HSE06 + a hydrogenic model with r2SCAN's band mass run on rutile germanium(IV) oxide (space group No. 136), Na at an interstitial site (Naᵢ) (remark: a lower state may be missing; the host's gap may be too narrow; this method missed its lab check) finished: (+/0) donor level above the valence band = 3.78 eV, (+/0) donor level below the conduction band = 0.02 eV
r2SCAN on HSE06 geometries run on wurtzite GaN (space group P63mc), Si on N's site, charge 0, spin 1/2, about C1 symmetry, nucleus: Ga with 3 N at 1.91 to 1.93 Å and 1 Si at 2.31 Å, 2.31 Å from the atom with the most spin (remark: the isotropic part lacks core polarization; in a test radical the isotropic part was over 25% off the all-electron value) finished: Fermi contact term for ⁶⁹Ga = 158 MHz, ⁶⁹Ga anisotropic hyperfine parameter b (A∥ = a + 2b) = 62.8 MHz
HSE06 on r2SCAN geometries run on amorphous InGaZnO₄ (a-InGaZnO₄), In atom (bonded to 6 O; 3.88 Å from the defect) at interstitial H (charge +1; as a hydroxyl; nearest metals Zn at 2.3 Å, In at 2.5 Å, Zn at 2.6 Å, Ga at 2.6 Å and Zn at 2.8 Å) (remark: such values missed their lab check, which had only other elements; a learned potential made the glass) finished: ¹¹⁵In quadrupolar coupling constant C_Q = -192 MHz
r2SCAN+rVV10//rev-vdW-DF2 run on adlayer of Cp on Ni-terminated δ-Ni2Si(100) (axes b < a < c), 1.57 nm² cell (remark: not checked against measurements; at best metastable in rev-vdW-DF2; a forced packing, past saturation) finished: average formation energy per adsorbate with respect to CH₄ and H₂ gases, 5.1 adsorbates/nm² = 6.51 eV
DFT-r2SCAN run on hexagonal Ti₂AlN (space group No. 194), neutral vacancy on the Al sublattice (V_Al) (remark: not checked against measurements) finished: formation energy referenced to bulk Al = 3.27 eV
PBEsol ΔSCF on HSE06 geometries run on Si(001) with an overlayer of SiO₂ (model 3), O atom (bonded to 2 Si at 1.62 Å with an angle of 135°; 2.0 Å from the defect's centre; 3.0 Å into the amorphous SiO2 from the interface) at a Si dangling bond (backed by three O) with added F (charge 0; 3.9 Å into the amorphous SiO2 from the interface) in a stack (remark: atoms' shifts narrowly missed their lab check; one small model of the interface) finished: O 1s core-level shift (CLS) referenced to the same atom in the defect-free cell = 0.26 eV, O 1s binding-energy shift excluding final-state screening, vs. the same atom with no defect = 0.15 eV, final-state contribution to the O 1s core-level shift relative to the same atom without the defect = 0.11 eV
RPBE run on diffusion of the Si self-interstitial along the coincidence interface of tetragonal WSi2(110) with Ti-terminated TiN(111), matched at 4:9 surface cells, rotated by 0.2°, TiN strained by 1.2% and 0.4% (remark: the same calculation in r2SCAN missed its lab check; an idealized interface) finished: migration barrier along [1̄11] = 0.90 eV, in-plane diffusion barrier ⊥ [1̄11] = 0.90 eV, lowest-direction migration energy relative to bulk = 0.49 eV, migration barrier in the easiest direction minus the bulk's, plus the segregation energy = -2.39 eV
DFT-HSE06 run on bixbyite diindium trioxide (space group No. 206), Fe substitutional on In (Fe_In), on the In site with 6 O neighbours at a mean 2.19 Å, net spin 4 μB at charge +1 and 5 μB at charge 0 finished: (+/0) donor level above the valence band = 0.74 eV, (+/0) donor level below the conduction band = 1.86 eV
detailed balance with unit sticking on rev-vdW-DF2 run on Si₂H₆ adsorbed on the Mo(321) surface (remark: this method missed its lab check on binding energies; some starts fell apart, so it may be short-lived) finished: log10 of the desorption rate constant in s⁻¹ at 200 °C = -12.9, log10 of the desorption rate constant in s⁻¹ at 300 °C = -7.8, log10 of the desorption rate constant in s⁻¹ at 400 °C = -4.2
RPBE ΔSCF on r2SCAN+rVV10 geometries run on clean, distorted cubic TaN(100) surface, C atom (in CHO2; bonded to H and 2 O) of reacted HCOOH (split into CHO2 (on Ta) and H (on N)), coverage 0.65 per nm² (remark: its lab check passed, but had no case like this; the thin slab distorts; the surface is metastable, as it has a lower form; the slab is probably too thin, so it may be 0.4 eV off; other products may be lower) finished: C 1s XPS peak position on a Fermi-referenced binding-energy scale calibrated with one measured line = 287.33 eV
DFT-r2SCAN run on amorphous In-Ga-Zn oxide (In:Ga:Zn = 1:1:4), Ga atom (bonded to 4 O at 1.83 to 1.87 Å), defect-free, quenched sample 3 (remark: such values missed their lab check; a learned potential made the glass) finished: ⁷¹Ga NMR quadrupolar coupling parameter C_Q = -9.1 MHz, asymmetry parameter η of the electric field gradient tensor = 0.60
scalar-relativistic Hartree-Fock run on an isolated pair of neutral C and Ca atoms, lowest electronic state found, classical scattering by the repulsive part of the potential, by centre-of-mass energy (remark: not checked against measurements) finished: transport cross section at 100 eV = 2.02 Å², transport cross section at 300 eV = 1.13 Å², transport cross section at 1000 eV = 0.464 Å², transport cross section at 3000 eV = 0.180 Å²
LAK on r2SCAN geometries run on amorphous In-Ga-Zn oxide (In:Ga:Zn = 2:1:3), In atom (bonded to 5 O; 3.14 Å from the defect) at an O vacancy (charge +2; the missing O was bonded to 1 In and 2 Zn; nearest metals Zn at 2.2 Å, Zn at 2.3 Å, In at 2.4 Å, Zn at 3.1 Å and In at 3.1 Å) (remark: such values missed their lab check, which had only other elements; a learned potential made the glass) finished: ¹¹⁵In quadrupolar coupling constant C_Q = -272 MHz
DFT (LDA) run on Sc-doped wurtzite AlN with Sc on 33.3% of cation sites, (0001) film at +3% biaxial strain, one quasi-random Al32Sc16N48 cell (remark: the same calculation in r2SCAN+rVV10 missed its lab check) finished: ordinary component of the high-frequency dielectric tensor, E ⊥ c = 5.46, high-frequency dielectric constant parallel to the c axis = 5.91
harmonic transition-state theory on rev-vdW-DF2 run on reaction Al(N(CH3)2)3* + Ni(tmeda)Cl2* → Al(N(CH3)2)3Cl* + Ni(tmeda)Cl* on Al/Ni-terminated NiAl(110), tmeda: tetramethylethylenediamine (remark: this method missed its lab check on barriers; only an estimate, as no saddle converged) finished: log10 k_fwd (s⁻¹ per site, unit coverages) at 200 °C = 7.6, log10 k_fwd (s⁻¹ per site, unit coverages) at 300 °C = 8.4, log10 k_fwd (s⁻¹ per site, unit coverages) at 400 °C = 8.9, 300 °C reverse rate constant per site at unit coverages, log10(k/s⁻¹) = 3.6
HSE06 ΔSCF on r2SCAN+rVV10 geometries run on bare β-Si3N4(0001), O atom (bonded to C, and to Si of the surface) of intact adsorbed CO, coverage 0.67 per nm² (remark: not checked against measurements; the surface is metastable, as it has a lower form; less sure, as electrons probably drifted into a level that the hole pulls down) finished: O 1s binding energy shift relative to O bonded to C in gas-phase CO = -4.00 eV
DD-RSH-CAM run on 3R-MoS2 (space group R3m), interstitial Cr (remark: a lower state may be missing; a less sure level; less sure for a partly filled d or f shell; this method missed its lab check) finished: (2+/+) double donor level above the valence band = 0.52 eV, (2+/+) double donor level below the conduction band = 0.86 eV
PBEsol on HSE06 geometries run on anatase TiO2 (space group I41/amd), Cu on Ti's site, charge 0, spin 3/2, about C2v symmetry, nucleus: O with 1 Cu at 2.02 Å and 2 Ti at 2.10 Å, 2.02 Å from the atom with the most spin (remark: a lower, rearranged state exists) finished: ¹⁷O A_iso = -18.1 MHz, anisotropic ¹⁷O hyperfine coupling constant b (A∥ = a + 2b) = -26.3 MHz, e²qQ/h for ¹⁷O = -7.58 MHz, Voronoi spin population of the atom = 0.839 electrons
rev-vdW-DF2 run on CH₃N(ads) → CH₂N(ads) + H(ads) on TiSi(210) (Si termination, b < c < a setting) (remark: not checked against measurements) finished: reaction energy for separately adsorbed reactants and products = 0.53 eV
ωB97M-V/SMD//B3LYP-D4 run on aqueous-phase Si–O bond scission in the SiO₂ cluster model Si(OH)₂F-OSiH₃ by HF in the presence of acetic acid, 3 further explicit waters, etchant at 1 mol/L, its parts already together, associative path (remark: this method missed its lab check) finished: electronic part (gas phase) of the Gibbs activation barrier at 25 °C = -20.6 kJ/mol, contribution of implicit solvation to the free energy of activation at 25 °C = -8.9 kJ/mol, ΔZPE term of the free-energy barrier ΔG‡ at 25 °C = 11.6 kJ/mol, thermal enthalpy term in the activation free energy at 25 °C = -3.9 kJ/mol, −TΔS‡ at 25 °C = 64.0 kJ/mol
harmonic transition-state theory on r2SCAN+rVV10//rev-vdW-DF2 run on dissociation of adsorbed CH₃C(C)CC(CH)CH₂ into adsorbed CH₂C(C)CC(CH)CH₂ and H on Ru(101̄5) (remark: the same calculation in rev-vdW-DF2 missed its lab check on barriers) finished: 200 °C forward rate constant, log10(k/s⁻¹) = 9.3, 300 °C forward rate constant, log10(k/s⁻¹) = 9.9, 400 °C forward rate constant, log10(k/s⁻¹) = 10.3, 300 °C reverse rate constant per site at unit coverages, log10(k/s⁻¹) = 5.5
LC-ωPBE-D3(BJ)/SMD//B3LYP-D4 run on the aqueous cleavage of the Si-H bond of Si(OSiH3)(SiH3)(OH)-H (a cluster model of silicon with oxygen) by water, 3 further explicit waters, in pure water, associative path (remark: this method missed its lab check) finished: Gibbs free energy barrier at 25 °C (largest rise from the reactants or any preceding minimum) = 94.0 kJ/mol, decadic logarithm of the Eyring–Polanyi rate per bond in s⁻¹ at 25 °C in neat water = -3.7
ωB97M-V/SMD//B3LYP-D4 run on the third transition state in the aqueous cleavage of the Si-Sn bond of SiH3-SnH3 (a cluster model of SiGeSn) by HF, 3 further explicit waters, etchant at 1 mol/L, associative path; at this point: 2 H transfers finished: q_IAO(central Si) = 1.08 e, IAO partial charge of the leaving tin atom = 0.11 e
DFT (LDA) run on an antiparallel bilayer of SnS2 on HfS2 sliding from AbC AcB to AbC BaC stacking, sites lettered from the bottom, anions in capitals, strained to a common lattice (remark: not checked against measurements) finished: peak interlayer shear stress (out of AbC AcB stacking) = 451 MPa